Calculated properties

formula; space group; system; theory; result
Ba₄Zn₃Al; #25; [100], [001] shear strain component = +1.5%; PBEsol; "DOS near EF (about ±0.2 eV) 0.783 states/eV per atom; strain energy per atom 0.165 meV per atom; tangential stress 0.106 GPa"
CeSn; #221; -; HSE03; total magnetic moment per atom 0.62 μB/atom
IrAl₈; #139; -2.25% (110) biaxial strain; TASK; calculated band-gap energy 0.00 eV
RbLaS₂; #194; -; PBEsol; "crystallographic density Dx 4.032 g/cm³; ⟨dNN⟩ 3.000 Å; lattice parameter along the a axis 4.258 Å; c lattice constant 15.13 Å; mean distance between the lanthanum site and the 6 closest atoms 2.883 Å"